Simulation summary

A thin (101)-oriented layer of Fe8N (about 8 Å thick, with Co for the outermost Fe) was studied in optPBE-vdW, where its magnetization M equals 1.95 Bohr magnetons per atom.